Formula  Symmetry  System  Method  Remark  Result
In2BP2As  Imm2  -  mBJ  -  orientationally averaged effective hole mass (harmonic average) 0.212 mₑ
Al2B3N3P2  Cm, #8  -  DFT-r2SCAN  -  orientationally averaged effective hole mass (harmonic average) 0.433 mₑ
ZrAlLaO5  Amm2, #38  6 GPa  WC  doubtful  orientationally averaged effective hole mass (harmonic average) 4.133 mₑ
AuCu2Cl3  P3m1  -  DFT (LDA)  doubtful: the gap is so narrow that the bands may be inverted  orientationally averaged effective hole mass (harmonic average) 0.894 mₑ
ordered Sc0.5Al0.5N  P4/mmm, #123  biaxial ε∥ = +3%, (100) plane  DFT-r2SCAN  -  orientationally averaged effective hole mass (harmonic average) 0.318 mₑ; E(ε) − E(0) 29.18 meV per atom; ⟨σ∥⟩ (tension positive) 15.06 GPa
Zr2N2S  P63/mmc  +2.25% shear strain between [1-100] and [11-20]  DFT-r2SCAN  -  orientationally averaged effective hole mass (harmonic average) 0.481 mₑ; E(ε) − E(0) 1.514 meV per atom; shear stress 1.481 GPa
ordered SnSe0.75S1.25  Cm, #8  biaxial ε∥ = +1.5%, (001) plane  PBE+D3(BJ)  -  orientationally averaged effective hole mass (harmonic average) 0.535 mₑ; E(ε) − E(0) 4.120 meV per atom; ⟨σ∥⟩ (tension positive) 1.842 GPa
ordered Sn0.5Ge0.5Bi2Te4  -  atomically thin sheet  DFT-PBEsol  doubtful: the gap is so narrow that the bands may be inverted  orientationally averaged effective hole mass (harmonic average) 0.349 mₑ
iron trigallide  P42/mnm, #136  same cell size and shape as OsGa3  DFT-r2SCAN  -  orientationally averaged effective hole mass (harmonic average) 1.130 mₑ
GeC3O8  C2, #5  -  DFT-r2SCAN  -  orientationally averaged effective hole mass (harmonic average) 2.090 mₑ
B2Al2P3As  Amm2, #38  -  DFT-PBEsol  -  orientationally averaged effective hole mass (harmonic average) 0.294 mₑ; Hill-averaged shear modulus GH 70.55 GPa; Young's modulus (Voigt–Reuss–Hill average) 174.4 GPa; Poisson's ratio (Hill) 0.236; empirically predicted hardness HV 10.65 GPa
ordered PbZr0.5Ti0.5O3  P4/mmm, #123  -  PBE+U  -  orientationally averaged effective hole mass (harmonic average) 0.459 mₑ
rutile zinc fluoride  P42/mnm, #136  uniaxial strain ε = +1.6% along [100]  DFT-PBEsol  doubtful  orientationally averaged effective hole mass (harmonic average) 3.035 mₑ
GaB3N2P2  Pmm2, #25  -  rVV10  -  orientationally averaged effective hole mass (harmonic average) 0.419 mₑ
Mg2SnTiO6  Pmm2  -  DFT-r2SCAN  doubtful  orientationally averaged effective hole mass (harmonic average) 1.899 mₑ
In2S2Te  I41md, #109  -  optB86b-vdW  doubtful  orientationally averaged effective hole mass (harmonic average) 2.160 mₑ
Be3CdO4  I-42m  on the lattice of Be3MgO4  DFT-r2SCAN  doubtful  orientationally averaged effective hole mass (harmonic average) 1.101 mₑ
cadmium metagermanate  R-3c, #167  -  DFT-PBEsol  -  orientationally averaged effective hole mass (harmonic average) 1.909 mₑ; Hill-averaged shear modulus GH 93.16 GPa; Young's modulus (Voigt–Reuss–Hill average) 241.6 GPa; C11 362.6 GPa; C12 157.1 GPa
β-quartz GeO2  P6222  at 4 GPa  MS2  doubtful  orientationally averaged effective hole mass (harmonic average) 3.720 mₑ
ordered Sn0.5Si0.5O2  C2, #5  biaxial ε∥ = -1.5%, (100) plane  vdW-DF-cx  -  orientationally averaged effective hole mass (harmonic average) 2.146 mₑ
Ga2InN3  I-4m2, #119  -  DFT-PBE  -  orientationally averaged effective hole mass (harmonic average) 0.230 mₑ
ordered Ga0.8Al0.2N  I-4m2, #119  -  MS2  -  orientationally averaged effective hole mass (harmonic average) 0.398 mₑ
TaScCa2O6  I4/m, #87  -  DFT-r2SCAN  doubtful  orientationally averaged effective hole mass (harmonic average) 0.835 mₑ
WMo3S8  Pmm2  -  rev-vdW-DF2  -  orientationally averaged effective hole mass (harmonic average) 0.757 mₑ
Ba2BiTaO6  Pmm2  -  revPBE  doubtful  orientationally averaged effective hole mass (harmonic average) 1.104 mₑ
vacancy-ordered double perovskite cesium hexachlorostannate  Fm-3m, #225  uniaxial strain ε = +1.6% along [001]  DFT-PBEsol  doubtful  orientationally averaged effective hole mass (harmonic average) 1.645 mₑ
ordered Ga0.125Al0.875P  R3m, #160  -  DFT-PBEsol  -  orientationally averaged effective hole mass (harmonic average) 0.362 mₑ
TaScSr2O6  P4/mmm, #123  -  DFT-PBEsol  doubtful  orientationally averaged effective hole mass (harmonic average) 1.422 mₑ
ordered Hf0.5Zr0.25Ti0.25O2  Cmm2, #35  uniaxial strain ε = -1% along [100]  MS2  -  orientationally averaged effective hole mass (harmonic average) 2.008 mₑ
ordered Sb2S1.5Te1.5  -  atomically thin sheet  PBE+D3(BJ)  doubtful  orientationally averaged effective hole mass (harmonic average) 0.413 mₑ
In2AsPO8  C2, #5  -  DFT-PBEsol  doubtful  orientationally averaged effective hole mass (harmonic average) 4.994 mₑ
KRbInAgCl6  F-43m  -  DFT-r2SCAN  doubtful  orientationally averaged effective hole mass (harmonic average) 0.682 mₑ